First-principles data

crystal, symmetry, case, method, remark, result
Ba4Mg4AsP3O2, Amm2, -4.5% biaxial strain in the (010) plane, HSE06 hybrid DFT, -, largest O–ligand distance in the first coordination shell 2.133 Å; lattice strain Δd/d_0 of the (010) planes 0.548 %
CuPt4CoRu2, "P4/mmm, No. 123", -, rVV10, -, average volume per atom 14.7 A^3/atom
Al2Au5Ca2, "P4/mmm, No. 123", -, HSE06 hybrid DFT, doubtful, density of electronic states g(E) within roughly 0.2 eV on either side of the Fermi level 0.269 states/eV per atom
W2Nb2S7Se, "P3m1, No. 156", -, DFT-LDA, -, density of electronic states g(E) within roughly 0.4 eV on either side of the Fermi level 0.370 states/eV per atom